We ran vdW-DF-C09 on Cd substituting for Mg in Sr4Mg3 (Cmmm) (1 in 12) and found that its density of electronic states g(E) within roughly 0.4 eV on either side of the Fermi level is 1.004 states/eV per atom.
We ran r²SCAN on Pt8In2P (P4/mmm) and found that its density of electronic states g(E) within roughly 0.4 eV on either side of the Fermi level is 0.441 states/eV per atom.
When a neutral Sn-on-Pd antisite in PdCuSn (I4/mmm) (30-atom cell) is calculated with r²SCAN, the density of electronic states g(E) within roughly 0.4 eV on either side of the Fermi level is 0.320 states/eV per atom.
When Zn2Au3Sr (P6/mmm, #191) is calculated with HISS+SOC, the density of electronic states g(E) within roughly 0.4 eV on either side of the Fermi level is 0.329 states/eV per atom.
When WHf5 (Cmmm, #65) is calculated with r2SCAN+SOC, the density of electronic states g(E) within roughly 0.4 eV on either side of the Fermi level is 1.024 states/eV per atom.
When a Co-on-Pt substitution (4-fold site) in ZnPt3Sr2Ge4 (P-4m2, #115) (6.67% Co) is calculated with GGA-PBEsol, the density of electronic states g(E) within roughly 0.4 eV on either side of the Fermi level is 0.441 states/eV per atom.
When Hf substituting for Y in CaYIn6 (P4/mmm) (1 in 4) is calculated with SCAN+rVV10, the density of electronic states g(E) within roughly 0.4 eV on either side of the Fermi level is 0.427 states/eV per atom.
We ran GGA-PBEsol on an Ag-on-Ni substitution in Al4NiPt2Ru (I4/mmm, #139) (1 in 4) and found that its density of electronic states g(E) within roughly 0.4 eV on either side of the Fermi level is 0.333 states/eV per atom.
When a neutral O vacancy (site 2 of 6) in Sc3ZrO6 (P21/m) (40-atom cell) is calculated with HSE (remark: doubtful: the k-points may have missed a band edge, or a crossing of bands), the density of electronic states g(E) within roughly 0.4 eV on either side of the Fermi level is 0.053 states/eV per atom.
We ran HSE on Ge substituting for Si in Ir2Si (Pnma) (1 in 8) and found that its density of electronic states g(E) within roughly 0.4 eV on either side of the Fermi level is 0.326 states/eV per atom.
We ran MS1 on neutral antisite Hf on the In sublattice in InHf4MgN2 (P-6m2, #187) (32-atom cell) and found that its density of electronic states g(E) within roughly 0.4 eV on either side of the Fermi level is 0.497 states/eV per atom.
We ran GGA-PBEsol on a neutral Ni vacancy in NiCuAl3 (P3m1) (30-atom cell) and found that its density of electronic states g(E) within roughly 0.4 eV on either side of the Fermi level is 0.220 states/eV per atom.